rhombohedral MoTi$_{4}$V$_{2}$N$_{7}$ (R3m, no. 160)
functional: PBEsol
N(E) within ~0.4 eV of E$_{F}$: 0.532 states/eV per atom